[scalar-relativistic LDA] titanium–rhodium neutral-atom pair in isolation, lowest potential curve found, separated-atom asymptote set to zero (remark: not checked against measurements): E_int at R = 0.6 Å = 943.5 eV, E_int at R = 0.7 Å = 524.4 eV, E_int at R = 0.8 Å = 293.4 eV, E_int at R = 0.9 Å = 168.3 eV, E_int at R = 1 Å = 97.68 eV, E_int at R = 1.1 Å = 55.79 eV